PBE0@PBE gives MgGeO2 (P4mm) a calculated smallest direct gap of 3.689 eV. PBE0 predicts that ZrPtS4 (P2/m) has a calculated energy gap of 1.94 eV. PET-OMat-S (machine-learned potential) predicts that TaRuCo2 (P4/mmm) has a lowest optical phonon frequency at Γ (imaginary shown as negative) of 134.3 1/cm. RPBE gives Ge3Si7 (Cm) (remark: doubtful: it includes the strain energy of another functional's geometry) a ΔE_f of 0.03 eV atom⁻¹. optB88-vdW predicts that VSeTe (R3m) has a ΔE_f of -0.50 eV atom⁻¹. PBEsol+D3 gives MgO (Fm-3m) (+1% uniaxial strain along [111]) an orientationally averaged effective hole mass (harmonic average) of 0.873 mₑ. LDA predicts that TiSi3O8 (P3m1) (+4.5% biaxial strain in the (10-10) plane, other dimensions held) (remark: doubtful) has a conduction-band effective mass of 5.09 mₑ. WC gives Al4P3As (Amm2) (+2% isotropic strain within the (001) plane) a conduction-band effective mass of 0.34 mₑ.